Computed values

a Si dangling bond (backed by three Si) with added S near the interface of HfO2 on Si(001) (0.6 Å into the Si from interface 1, the upper (001) face of Si against HfO2) was studied in r2SCAN meta-GGA (remark: one site in one model; the site was built around H, so may be tight; a lower structure may be missing; the passivant also bonds to other atoms; a nearby site is lower; a lower state of another sort isn't counted; its depth differs with its charge; not checked against measurements), where its binding energy (positive if bound) relative to a free S atom (charge -1 before and after) equals 3.80 eV.